r2SCAN+rVV10 predicts that a v_Mg^{0} center (site 2 of 2) in trigonal Mg3H4O5 (P-3m1) (48-atom cell) has a total magnetic moment per cell of 1.961 μ_B and a max. atomic spin moment m_s of 0.280 μ_B.

r2SCAN+rVV10 predicts that orthorhombic CoNiIrSi6 (Imm2) has a mean atomic volume of 13.4 A^3/atom.